HgTe in F-43m
functional: PET-MAD-S 1.6 (machine-learned potential)
bulk modulus B<sub>0</sub>: 38 GPa
observed: bulk modulus 42.3 GPa (zincblende)

Al<sub>5</sub>Cu<sub>3</sub>Ag<sub>2</sub> in C2/m
functional: PBE+D3(BJ)
DOS near E<sub>F</sub> (about ±0.2 eV): 0.214 states/eV per atom

ordered TiSi<sub>0.5</sub>Ge<sub>0.5</sub> in C2/m, neutral silicon-on-titanium antisite (SiTi), 28-atom cell, from the pure elements
functional: PET-OMat-S (machine-learned potential)
remark: doubtful: the cell's symmetry or starting geometry may have kept it from a lower structure
formation enthalpy: 1.48 eV

orthorhombic calcium manganite, (100) slab, 5.4 Å film
functional: r²SCAN
remark: not the ground state
EA: 4.55 eV

Mo<sub>2</sub>W in P-3m1, (10-10) slab, 7.7 Å film
functional: GGA-PBEsol
DOS near E<sub>F</sub> (about ±0.2 eV): 0.870 states/eV per atom

MgZnSSe in P3m1, (11-20) surface, 10.1 Å film
functional: GGA-PBE
ionization energy: 6.05 eV

SiCO<sub>4</sub> in P2<sub>1</sub>, carbon-site aluminum (AlC), 1 in 4
functional: PBEsol+D3
remark: doubtful: it includes the strain energy of another functional's geometry
ΔE<sub>sub</sub>: -3.40 eV

AuBiO<sub>3</sub> in Ama2, (010) slab, 19.8 Å film
functional: GGA-PBE
remark: doubtful: it includes the strain energy of another functional's geometry
surface energy γ: 0.49 J/m2

ordered AlP<sub>0.2</sub>As<sub>0.8</sub> in R3m
functional: GGA-PBE
orientationally averaged effective hole mass (harmonic average): 0.256 m0
Hill shear modulus: 41.19 GPa
Hill-averaged Young's modulus: 103.3 GPa
elastic stiffness c11: 132.4 GPa
elastic stiffness c12: 42.80 GPa

hexagonal mercuric oxide, oxygen-site chlorine (ClO), under -0.75% of biaxial strain in the (0001) plane, 1 in 12
functional: PBE+D3(BJ)
a-axis length: 3.622 Å
lattice constant c: 9.043 Å
⟨d⟩ from the doped site to its 2 NNs: 2.535 Å
change in average atomic volume: 1.999 %

ordered Na<sub>1.5</sub>Li<sub>1.5</sub>Sb in P3m1, (11-20) slab, 5.1 Å film
functional: GGA-PBE
surface energy γ: 0.25 J/m2

Hg<sub>2</sub>Mg<sub>3</sub>S<sub>2</sub>Te<sub>3</sub> in Cm
functional: SevenNet-0 (machine-learned potential)
ΔE<sub>f</sub>: -0.67 eV per atom